Calculated properties

Formula & System & Method & Remark & Result \\
\hline
decomposition of adsorbed Mo(HCl)(NH)Cl$_4$ to adsorbed Mo(NH)Cl$_4$ and HCl over the Mo/N-terminated (001) surface of β-Mo$_2$N & - & harmonic transition-state theory on rev-vdW-DF2 & this method missed its lab check on barriers & log10 of the forward rate constant in s⁻¹ (200 °C) 7.4; log10 of the forward rate constant in s⁻¹ (300 °C) 8.2; log10 of the forward rate constant in s⁻¹ (400 °C) 8.8; log10 of the backward rate constant in s⁻¹ (300 °C, per site at unit coverages) -6.2 \\
reaction Ti(CH3)(Cp)* → Ti(Cp)* + CH3* on N/Ti-terminated TiN(100) & - & harmonic transition-state theory on rev-vdW-DF2 & this method missed its lab check on barriers; the saddle has no imaginary mode on a rigid slab & log10 of the forward rate constant in s⁻¹ (200 °C) -0.2; log10 of the forward rate constant in s⁻¹ (300 °C) 2.2; log10 of the forward rate constant in s⁻¹ (400 °C) 3.8; log10 of the backward rate constant in s⁻¹ (300 °C, per site at unit coverages) 11.5 \\
reaction Ru(C2H5)Cp(CO)* → RuCp(CO)* + C2H5* on Ru(10-15) & - & harmonic transition-state theory on r²SCAN+rVV10//rev-vdW-DF2 & the same calculation in rev-vdW-DF2 missed its lab check on barriers; the barrier may be far too high, as the path may not begin at the reactant's lowest pose & log10 of the forward rate constant in s⁻¹ (200 °C) 5.7; log10 of the forward rate constant in s⁻¹ (300 °C) 7.1; log10 of the forward rate constant in s⁻¹ (400 °C) 8.1; log10 of the backward rate constant in s⁻¹ (300 °C, per site at unit coverages) 0.4 \\
CH$_2$C* dissociation into CH$_2$* and C* on Rh(111) & - & harmonic transition-state theory on rev-vdW-DF2 & this method missed its lab check on barriers & log10 of the forward rate constant in s⁻¹ (200 °C) -2.9; log10 of the forward rate constant in s⁻¹ (300 °C) -0.1; log10 of the forward rate constant in s⁻¹ (400 °C) 1.9; log10 of the backward rate constant in s⁻¹ (300 °C, per site at unit coverages) 3.0 \\
Ta(NH$_2$)F$_3$* + H* → Ta(NH$_2$)F$_2$* + HF* on the N-terminated ε-TaN(10$\bar{1}$1) surface & - & harmonic transition-state theory on RPBE//rev-vdW-DF2 & freeing the products takes more than this barrier; a reactant or product has no intact minimum & log10 of the forward rate constant in s⁻¹ (200 °C, per site at unit coverages) -13.0; log10 of the forward rate constant in s⁻¹ (300 °C, per site at unit coverages) -8.4; log10 of the forward rate constant in s⁻¹ (400 °C, per site at unit coverages) -5.1 \\
MoO$_2$Cl(ads) → MoOCl(ads) + O(ads) on the Mo(111) surface & - & harmonic transition-state theory on optB88-vdW//rev-vdW-DF2 & the same calculation in rev-vdW-DF2 missed its lab check on barriers & log10 of the forward rate constant in s⁻¹ (200 °C) 4.1; log10 of the forward rate constant in s⁻¹ (300 °C) 5.7; log10 of the forward rate constant in s⁻¹ (400 °C) 6.9; log10 of the backward rate constant in s⁻¹ (300 °C, per site at unit coverages) 8.2 \\
reaction of adsorbed NH with adsorbed O to give adsorbed OH and adsorbed N on the (110) surface of NiAl terminated by both Al and Ni & - & harmonic transition-state theory on rev-vdW-DF2 & this method missed its lab check on barriers & log10 of the forward rate constant in s⁻¹ (200 °C, per site at unit coverages) -3.1; log10 of the forward rate constant in s⁻¹ (300 °C, per site at unit coverages) -0.2; log10 of the forward rate constant in s⁻¹ (400 °C, per site at unit coverages) 1.8; log10 of the backward rate constant in s⁻¹ (300 °C, per site at unit coverages) 5.7 \\
reaction Si(CH3)2(N(C(CH3)(NCH3))(CH3))* → Me-amd* + Si(CH3)2* on Ni(111) & Me-amd: N,N'-dimethylacetamidinate & harmonic transition-state theory on optB88-vdW//rev-vdW-DF2 & the same calculation in rev-vdW-DF2 missed its lab check on barriers & log10 of the forward rate constant in s⁻¹ (200 °C) 10.4; log10 of the forward rate constant in s⁻¹ (300 °C) 10.9; log10 of the forward rate constant in s⁻¹ (400 °C) 11.3; log10 of the backward rate constant in s⁻¹ (300 °C, per site at unit coverages) 9.6 \\
surface reaction N$_2$H$_4$* + Cl* ⟶ NH$_2$NH* + HCl* on the W(110) slab & - & harmonic transition-state theory on r²SCAN+rVV10//rev-vdW-DF2 & the same calculation in rev-vdW-DF2 missed its lab check on barriers & log10 of the forward rate constant in s⁻¹ (200 °C, per site at unit coverages) -3.0; log10 of the forward rate constant in s⁻¹ (300 °C, per site at unit coverages) -0.1; log10 of the forward rate constant in s⁻¹ (400 °C, per site at unit coverages) 1.9; log10 of the backward rate constant in s⁻¹ (300 °C, per site at unit coverages) 7.8 \\
the reaction CH3CH(CH2)CH3* → CH3C(CH2)CH3* + H* on Al/Sc-terminated Al3Sc(111) & - & harmonic transition-state theory on optB88-vdW//rev-vdW-DF2 & the same calculation in rev-vdW-DF2 missed its lab check on barriers & log10 of the forward rate constant in s⁻¹ (200 °C) 7.8; log10 of the forward rate constant in s⁻¹ (300 °C) 8.8; log10 of the forward rate constant in s⁻¹ (400 °C) 9.5; log10 of the backward rate constant in s⁻¹ (300 °C, per site at unit coverages) 7.7 \\
breakdown of Al(CH$_2$CHCH$_2$)I already adsorbed on Al/Rh-terminated RhAl(110) into AlI* and CH$_2$CHCH$_2$* & - & harmonic transition-state theory on RPBE//rev-vdW-DF2 & - & log10 of the forward rate constant in s⁻¹ (200 °C) 10.8; log10 of the forward rate constant in s⁻¹ (300 °C) 11.1; log10 of the forward rate constant in s⁻¹ (400 °C) 11.3; log10 of the backward rate constant in s⁻¹ (300 °C, per site at unit coverages) 6.5 \\
bond-breaking step that turns adsorbed AlHCl$_2$ into adsorbed AlHCl plus chlorine adatom on Al/Ir-terminated IrAl(110) & - & harmonic transition-state theory on RPBE//rev-vdW-DF2 & a bond is so stretched that an adsorbate may be little more than its pieces & log10 of the forward rate constant in s⁻¹ (200 °C) 8.2; log10 of the forward rate constant in s⁻¹ (300 °C) 8.9; log10 of the forward rate constant in s⁻¹ (400 °C) 9.5; log10 of the backward rate constant in s⁻¹ (300 °C, per site at unit coverages) 11.3 \\